Compound & Symmetry & Case & Functional & Remark & Surface energy per unit area [J/m^2] \\
\hline
ScAl3Te6 & P-31c & (21-30) surface & r2SCAN+rVV10 & - & 0.4 \\
MnOs2 & Cmcm & (310) surface & r2SCAN & - & 2.8 \\
sodium nitrate (111) surface & P2$_1$/m, No. 11 & - & r2SCAN+rVV10 & perhaps lowered by a distortion & 0.3 \\
LiGaSiTeS$_3$ ($\bar{1}$11) surface & P1, No. 1 & - & r2SCAN & - & 0.5 \\
TiVMoN$_3$ (10$\bar{2}$) surface & P2$_1$/m, No. 11 & - & r2SCAN & - & 2.3 \\
ScTiTaOs$_4$Al (201) surface & P4/mmm, No. 123 & - & r2SCAN & - & 3.2 \\
Nd$_2$Ni$_2$S (01$\bar{1}$8) surface & R$\bar{3}$m, No. 166 & - & r2SCAN & - & 1.1 \\
CaZr$_2$O$_2$ (01$\bar{1}$8) surface & R$\bar{3}$m, No. 166 & - & r2SCAN & - & 1.4 \\
Th7ZrN8H8 & F-43m & (110) surface & r2SCAN & - & 1.1 \\
LaAcCoAlO$_6$ (02$\bar{2}$1) surface & R3, No. 146 & spin polarization neglected & r2SCAN & may be polar & 1.7 \\
Pb$_2$PoO$_6$ (10$\bar{1}$2) surface & P$\bar{3}$1m, No. 162 & - & r2SCAN & - & 0.7 \\
α-lithium ditellurite (100) surface & - & - & r2SCAN & - & 0.1 \\